[r2SCAN+rVV10] HgZn2O3 [Cmc21]: density = 7.89 g/cm³, energy above competing phases = 58 meV/atom, cohesive energy = 3.31 eV/atom, states at Fermi level = 0.00 per eV per atom
[GGA-PBEsol] Hf4VC3As2 [P-3m1]: density = 11.26 g/cm³, energy above competing phases = 30 meV/atom, states at Fermi level = 0.45 per eV per atom
[r2SCAN+rVV10] Cs4Pb4B4Se13 [P1], spin polarisation off: density = 5.00 g/cm³, cohesive energy = 3.71 eV/atom
[r²SCAN] RbN [Pmmm]: density = 2.45 g/cm³, energy above competing phases = 54 meV/atom, cohesive energy = 2.86 eV/atom, states at Fermi level = 0.25 per eV per atom
[r²SCAN] Co4Pd12S7 [I-43m]: density = 8.34 g/cm³, energy above competing phases = 207 meV/atom, cohesive energy = 3.98 eV/atom, states at Fermi level = 0.50 per eV per atom
[r2SCAN+rVV10] GaSn3As5 [C222]: density = 5.59 g/cm³, cohesive energy = 3.32 eV/atom
[r²SCAN] HfTi2N4 [C2/c]: density = 6.83 g/cm³, cohesive energy = 6.69 eV/atom
[r²SCAN] Cr2TiGeSe6 [Fdd2]: density = 5.27 g/cm³, energy above competing phases = 59 meV/atom, cohesive energy = 3.87 eV/atom
[r2SCAN+rVV10] GeBPO5 [P212121], no spin: density = 2.97 g/cm³, cohesive energy = 5.68 eV/atom
[r2SCAN+rVV10] NaTlBr4 [P212121]: density = 4.80 g/cm³, cohesive energy = 2.54 eV/atom
[r2SCAN+rVV10] Fe4SnSe3S2 [C2/c]: density = 4.75 g/cm³, energy above competing phases = 95 meV/atom, cohesive energy = 4.11 eV/atom
[r²SCAN] MgZrO3 [R-3]: density = 4.68 g/cm³, cohesive energy = 6.55 eV/atom
[r²SCAN] NaWO3 [Pm-3m]: density = 7.27 g/cm³, energy above competing phases = 4 meV/atom, cohesive energy = 5.80 eV/atom, states at Fermi level = 0.19 per eV per atom
[r²SCAN] YCoO3 [Cc]: density = 5.30 g/cm³, cohesive energy = 5.97 eV/atom
[r²SCAN] La5Ni2As [C2/m], spin polarisation off: density = 6.34 g/cm³, cohesive energy = 4.57 eV/atom, states at Fermi level = 0.838 per eV per atom
[r2SCAN+U] Y2Ni2O5 [C2/m]: density = 6.07 g/cm³, energy above competing phases = 110 meV/atom